Task: estimate the SevenNet-l3i5 (machine-learned potential) result for Al2PAs in P3m1 (-2.4% uniaxial strain along [0001]).
Answer: E(ε) − E(0) 4.778 meV per atom and longitudinal stress in uniaxial tension (+) or compression (−) -2.864 GPa